With r²SCAN, we obtain for GaAl3N4 (Cm) (at 300 K) a cubic-to-harmonic force ratio in percent at classical thermal displacements of 13, a percent of heat-carrying phonon scattering due to four-phonon processes of 2 and a percentage of κ_lat carried by phonon coherences of 0.00.

Calculations on scandium oxyfluoride (P2_1/c) (at 600 K) with r²SCAN yield a phononic part of the thermal conductivity for heat flow along the crystallographic a axis of 3.4 W m-1 K-1, a lattice thermal conductivity along the b axis of 3.2 W m-1 K-1 and a κL along c of 3.8 W m-1 K-1.

With r²SCAN, we obtain for niobium oxytrifluoride (P2_12_12_1) a vibrational frequency with the highest IR intensity of 668 cm^-1, an intensity of the strongest IR band of 553 km/mol, a summed IR intensity ΣI_IR of 4215 km/mol and a largest ωLO among the polar modes of 1008 cm^-1.

Calculations on Cs2HgF4 (I4/mmm) with r²SCAN yield a shortest Hg–F distance of 2.24 angstrom and a shortest Cs–F distance of 2.94 angstrom.

Calculations on MnZrSe3 (P2_1/m) with r2SCAN+rVV10 yield a root-mean-square displacement of selenium atoms along a at 298 K of 0.095 angstrom, an rms displacement of Se along the b axis at 298 K of 0.096 angstrom and a Se c-axis RMS displacement at 298 K of 0.098 angstrom.

Calculations on Ba3Hf2O5S2 (I4/mmm) with r²SCAN yield an average vibrational frequency of the barium atoms of 103 cm^-1, an average vibrational frequency of the hafnium atoms of 149 cm^-1, an average vibrational frequency of the oxygen atoms of 357 cm^-1 and an average vibrational frequency of the sulfur atoms of 239 cm^-1.

Calculations on ScTaS4 (P2/m) with r2SCAN with spin–orbit coupling (remark: The undoped crystal's own electrons and holes change the coefficient by 10 μV/K or more up to 10¹⁸ per cm³ at 300 K, up to 10¹⁹ at 600 K and up to 10²⁰ at 900 K, and the second set's often at heavier doping and lower temperature too. Those values, of which some even have their sign reversed, hang on the gap, and on giving electrons and holes the same relaxation time. r2SCAN usually makes a gap too narrow. HSE06 gives these bands a gap of 0.70 eV) yield a zero-doping Seebeck coefficient at 300 K in the third most conductive principal direction of 249 μV K⁻¹, a zero-doping Seebeck coefficient at 600 K in the third most conductive principal direction of 349 μV K⁻¹ and a zero-doping Seebeck coefficient at 900 K in the third most conductive principal direction of 356 μV K⁻¹.

Calculations on Mg2CdZn2S5 (I-4m2) (at 600 K) with r²SCAN yield an ω at 50% κph accumulation (100 nm grains) of 66 cm^-1 and an ω at 90% κph accumulation (100 nm grains) of 153 cm^-1.